Computed values

r2SCAN+rVV10 predicts that Cd3SeS2(0 1 0) surface (space group Fdd2, No. 43) (outermost layer Cd2SeS, subsurface Cd, from the bulk band edges) has an ionization potential of 6.22 eV.
r2SCAN+rVV10 gives AgCuInGaTe4(1 1 0) surface (space group I-4, No. 82) (outermost layer CuInTe2, subsurface Te, from the bulk band edges) an ionization potential of 4.95 eV.